First-principles data

With DFT (r2SCAN), we obtain for O12 Rh1 Y6 (space group R-3, rhombohedral) a splitting between the top valence band and the next same-spin band of 0.00 eV.
Calculations on Ba1 Ca1 Co1 O4 (space group P21/m, monoclinic) with r²SCAN+U yield a splitting between the top valence band and the next same-spin band of 0.00 eV.
Calculations on Cl6 K1 Li1 Pa1 (space group P-31c, trigonal) with r²SCAN+rVV10 yield a splitting between the top valence band and the next same-spin band of 0.00 eV.
Calculations on Ca1 Fe2 O6 S2 Sr4 (space group P-4m2, tetragonal) with DFT (r2SCAN) yield a splitting between the top valence band and the next same-spin band of 0.00 eV.
With r²SCAN+U, we obtain for Cs1 F5 Ni1 O1 Ti1 (space group Imma, orthorhombic) a splitting between the top valence band and the next same-spin band of 0.00 eV.
Calculations on Ac1 Ce2 O8 U1 (space group Pmmm, orthorhombic) with r²SCAN+U yield a splitting between the top valence band and the next same-spin band of 1.04 eV.
With r²SCAN+U+rVV10, we obtain for ordered Rb0.5Na0.5NiCl4 (space group R-3, rhombohedral) a splitting between the top valence band and the next same-spin band of 0.00 eV.
With r²SCAN+U+rVV10, we obtain for Fr2LiMoBr6 (space group Fm-3m) a splitting between the top valence band and the next same-spin band of 0.12 eV.
Calculations on K1 O4 Pu1 (space group C2/c, monoclinic) with DFT (r2SCAN) yield a splitting between the top valence band and the next same-spin band of 0.01 eV.
Calculations on As1 Ba6 S2 Se3 (space group C2/m, monoclinic) with r²SCAN+rVV10 yield a splitting between the top valence band and the next same-spin band of 0.00 eV.
Calculations on CrTa2O5N (space group Cmmm) with r²SCAN+U yield a splitting between the top valence band and the next same-spin band of 0.38 eV.
With r²SCAN+rVV10, we obtain for Cl6 Pa1 Sn1 (space group R-3, rhombohedral) a splitting between the top valence band and the next same-spin band of 1.81 eV and a magnitude of the VBM offset between spin channels of 1.80 eV.
With r²SCAN+rVV10, we obtain for Br2 Cl2 Ru1 (space group Cmmm, orthorhombic) a splitting between the top valence band and the next same-spin band of 0.27 eV.
Calculations on B3 La1 Ni1 O7 (space group Cmme, orthorhombic) with r²SCAN+U yield a splitting between the top valence band and the next same-spin band of 0.33 eV.
With r²SCAN+rVV10, we obtain for LaCm3O4Br4 (space group Amm2, orthorhombic) a splitting between the top valence band and the next same-spin band of 0.03 eV.
Calculations on I2 La1 O2 U1 (space group P4mm, tetragonal) with r²SCAN+rVV10 yield a splitting between the top valence band and the next same-spin band of 0.14 eV.